First-principles data

Crystal & Symmetry & Functional & Calculated VBM–CBM gap [eV] \\
\hline
MgI2 & Fd-3m & DD-RSH-CAM with spin-orbit coupling & 4.81 \\
CoMnVO4 & Cm & r2SCAN+U & 0.00 \\
HfNBr & Pmmn & vdW-DF3-opt2 & 2.09 \\
CsYS2 & R-3m & hybrid DFT (HSE06) & 3.10 \\